Formula & System & Theory & Remark & Result \\
\hline
amorphous Si3N4 with 4.3 NH2 and 4.3 NH per nm² & reaction N-H* + Hf(NMe2)4 → N-Hf(NMe2)3* + HNMe2 (Hf(NMe2)4 = tetrakis(dimethylamido)hafnium) at a full inhibitor layer of hexafluoroacetylacetone (enol) (bound by Hhfac + NH2* → C5HO2F6* + NH3; 1.7 per nm²), less one molecule per cell,, 1.16 nm² cell, gas at 10 Pa & transition-state theory on optB88-vdW//r2SCAN+rVV10 & not checked against measurements; its edge-sharing tetrahedra may be unusually reactive; one patch of a glass that a learned potential made; the slab has a lower form; with estimated vibrations & Arrhenius activation energy of the reaction from the adsorbed state (250 °C) 0.52 eV; log10 of the rate constant of the reaction from the adsorbed state in s⁻¹ (250 °C) 5.7; log10 of the reverse rate constant in s⁻¹ (250 °C) 8.4; log10 of the reaction probability per collision (250 °C) -1.7 \\
methylated a-SiO$_{2}$ slab modeling SiOCH, bearing 2.8 Si-CH$_{3}$ groups and 1.4 OH groups per nm² & reaction [C4H12NSi]* + CoCp(CO)2 → [C4H12NSi]Co(C5H5)(CO)* + CO (CoCp(CO)2 = dicarbonyl(cyclopentadienyl)cobalt) at a full inhibitor layer of bis(dimethylamino)dimethylsilane (bound by SiMe2(NMe2)2 + H* → SiC4H12N* + C2H7N; 0.7 per nm²), supercell area 1.45 nm², p$_{gas}$ = 10 Pa & transition-state theory on optB88-vdW//r2SCAN+rVV10 & not checked against measurements; one patch of a glass that a learned potential made; the slab may have a lower form; with estimated vibrations & Arrhenius activation energy of the reaction from the adsorbed state (250 °C) 1.75 eV; log10 of the rate constant of the reaction from the adsorbed state in s⁻¹ (250 °C) -4.6; log10 of the reverse rate constant in s⁻¹ (250 °C) 12.0; log10 of the reaction probability per collision (250 °C) -15.7 \\
Ru(0001) precovered with one monolayer of H in threefold fcc hollows & reaction MoCl5 → MoCl4* + Cl*, supercell area 1.01 nm², p$_{gas}$ = 10 Pa & transition-state theory on optB88-vdW//r2SCAN+rVV10 & r2SCAN+rVV10 missed its lab check on sticking probabilities; another reaction may be faster; crowded by its periodic images; the adsorbed molecule is an ion & Arrhenius activation energy of the reaction from the adsorbed state (250 °C) 0.42 eV; log10 of the rate constant of the reaction from the adsorbed state in s⁻¹ (250 °C) 7.6; log10 of the forward rate per site in s⁻¹, ignoring the reverse reaction (250 °C) 1.5 \\
bare W(110) surface & reaction MoOCl4 → MoOCl3* + Cl* at a full inhibitor layer of butanethiol (bound by BuSH → C4H9* + S* + ½ H2; 2.7 per nm²), less one molecule per cell,, supercell area 1.48 nm², p$_{gas}$ = 10 Pa & transition-state theory on rev-vdW-DF2//r2SCAN+rVV10 & not checked against measurements; with estimated vibrations & Arrhenius activation energy of the reaction from the adsorbed state (400 °C) 0.24 eV; log10 of the rate constant of the reaction from the adsorbed state in s⁻¹ (400 °C) 11.4; log10 of the forward rate per site in s⁻¹, ignoring the reverse reaction (400 °C) 4.1 \\